Calculated properties

With LDA, we obtain for Zr2N2Te (space group P63/mmc) (at 5 GPa) a density of states within about 0.2 eV of the Fermi energy of 0.107 states/eV per atom.
With HSE06, we obtain for LaNiCuSi (space group P-6m2) (on the lattice of SrNiCuSi) a density of states within about 0.2 eV of the Fermi energy of 0.531 states/eV per atom.
With r2SCAN, we obtain for V$_{2}$TiSiC$_{4}$ (space group P3m1, no. 156) (lattice parameters set to TiMo$_{2}$SiC$_{4}$ values) a density of states within about 0.2 eV of the Fermi energy of 0.451 states/eV per atom.
With optB86b-vdW, we obtain for ZrTa2Ti3 (space group P4/mmm) a density of states within about 0.2 eV of the Fermi energy of 1.679 states/eV per atom.
With r2SCAN+SOC, we obtain for AgCu$_{2}$B (space group R3m, no. 160) (lattice parameters set to Pd$_{2}$AgB values) a density of states within about 0.2 eV of the Fermi energy of 0.340 states/eV per atom and a Fermi velocity averaged over the Fermi surface of 7.077 10⁵ m/s.
Calculations on Al$_{5}$PtRu$_{4}$ (space group P4/mmm, no. 123) with LDA yield a density of states within about 0.2 eV of the Fermi energy of 0.598 states/eV per atom.
With HSE06, we obtain for AuNb$_{2}$C (space group R-3m, no. 166) a density of states within about 0.2 eV of the Fermi energy of 0.410 states/eV per atom and a Fermi velocity averaged over the Fermi surface of 5.834 10⁵ m/s.
Calculations on hcp Fe (space group P6$_{3}$/mmc, no. 194) with r2SCAN-L yield a density of states within about 0.2 eV of the Fermi energy of 1.258 states/eV per atom and a Fermi velocity averaged over the Fermi surface of 3.597 10⁵ m/s.
Calculations on D019 Ir$_{3}$W with WC (remark: doubtful) yield a density of states within about 0.2 eV of the Fermi energy of 0.611 states/eV per atom.
Calculations on delta-TiN with PBEsol yield a density of states within about 0.2 eV of the Fermi energy of 0.402 states/eV per atom, a Fermi velocity averaged over the Fermi surface of 7.301 10⁵ m/s, a ħω_p (directional average) of 7.913 eV and a product of resistivity and electron mean free path, averaged over directions of 5.961 10⁻¹⁶ Ω m². As measured, it has a plasma energy of 7 eV.
With PBEsol, we obtain for Hf$_{2}$O (space group P-3m1, no. 164) (lattice parameters set to Ti$_{2}$O values) a density of states within about 0.2 eV of the Fermi energy of 0.218 states/eV per atom, a Fermi velocity averaged over the Fermi surface of 6.401 10⁵ m/s, a ħω_p (directional average) of 4.843 eV, an in-plane Drude plasma frequency of 3.942 eV, a free-carrier plasma energy in the c direction of 6.267 eV and a product of resistivity and electron mean free path, averaged over directions of 15.61 10⁻¹⁶ Ω m².
With HSE06, we obtain for AuGeAs (space group P3m1, no. 156) a density of states within about 0.2 eV of the Fermi energy of 0.350 states/eV per atom and a Fermi velocity averaged over the Fermi surface of 11.41 10⁵ m/s.
Calculations on Fe$_{4}$Y$_{2}$Si$_{3}$Ge (space group Amm2, no. 38) (biaxially strained by +2.4% in the (001) plane) with HISS+SOC yield a density of states within about 0.2 eV of the Fermi energy of 0.359 states/eV per atom.
Calculations on Rh$_{4}$TiAl$_{3}$ (space group P4/mmm, no. 123) with r2SCAN yield a density of states within about 0.2 eV of the Fermi energy of 0.498 states/eV per atom.
With MS1, we obtain for Zr2GaBi3 (space group P-4m2) a density of states within about 0.2 eV of the Fermi energy of 0.442 states/eV per atom.
Calculations on TaAs (space group P-62m) with HSE06 yield a density of states within about 0.2 eV of the Fermi energy of 0.302 states/eV per atom.
With HSE06, we obtain for Zr$_{2}$Nb$_{3}$Sc (space group P-62m, no. 189) a density of states within about 0.2 eV of the Fermi energy of 0.852 states/eV per atom.
With TM, we obtain for V5Si (space group R-3m) (remark: doubtful: the cells may differ in a second way, such as a distortion that only some of them made, so their differences needn't come from the stated change) a density of states within about 0.2 eV of the Fermi energy of 0.954 states/eV per atom.
With HSE06, we obtain for Pt$_{5}$Er (space group P6/mmm, no. 191) (remark: doubtful) a density of states within about 0.2 eV of the Fermi energy of 0.525 states/eV per atom.
With PBEsol, we obtain for Al$_{2}$TaTi (space group Pmmm, no. 47) a density of states within about 0.2 eV of the Fermi energy of 0.643 states/eV per atom, a Fermi velocity averaged over the Fermi surface of 4.169 10⁵ m/s, a G$_{VRH}$ of 71.17 GPa, a Young's modulus (Voigt–Reuss–Hill average) of 183.2 GPa, a Poisson's ratio (Voigt–Reuss–Hill average) of 0.287 and a polycrystalline longitudinal sound velocity of 5.704 km s⁻¹.
Calculations on Al$_{4}$Ga$_{2}$AuLa (space group P4/mmm, no. 123) with WC yield a density of states within about 0.2 eV of the Fermi energy of 0.245 states/eV per atom.
Calculations on MgSc2Se (space group R-3m) with PBEsol yield a density of states within about 0.2 eV of the Fermi energy of 0.721 states/eV per atom, a Fermi velocity averaged over the Fermi surface of 2.831 10⁵ m/s, a G$_{VRH}$ of 30.36 GPa, a Young's modulus (Voigt–Reuss–Hill average) of 77.07 GPa, an elastic modulus C$_{11}$ of 108.6 GPa and an elastic modulus C$_{12}$ of 24.42 GPa.
With r2SCAN, we obtain for CrB-type CaSi (-2% uniaxial deformation along [100]) a density of states within about 0.2 eV of the Fermi energy of 0.387 states/eV per atom, a Fermi velocity averaged over the Fermi surface of 4.030 10⁵ m/s, a ħω_p (directional average) of 2.906 eV, a product of resistivity and electron mean free path, averaged over directions of 28.91 10⁻¹⁶ Ω m², an energy relative to the unstrained structure of 2.729 meV/atom and a uniaxial stress (tension positive) of -1.849 GPa.
With PBEsol, we obtain for Ga$_{2}$BNSb$_{2}$ (space group Imm2, no. 44) a density of states within about 0.2 eV of the Fermi energy of 0.403 states/eV per atom.